clean Si(001)-2x1 with its in-plane lattice constant changed by +1.5%, reaction Ge (adatom) + Si (top layer) → Ge (top layer) + Si (adatom) (incorporation of an adatom), 2.44 nm² cell by rev-vdW-DF2//r2SCAN+rVV10 (remark: not checked against measurements) → reaction energy for incorporation (negative = exothermic) 0.05 eV
clean Si(001)-2x1 with its in-plane lattice constant changed by +1.5%, reaction P (adatom) + Si (top layer) → P (top layer) + Si (adatom) (incorporation of an adatom), 2.44 nm² cell by r2SCAN+rVV10 (remark: not checked against measurements) → reaction energy for incorporation (negative = exothermic) -0.34 eV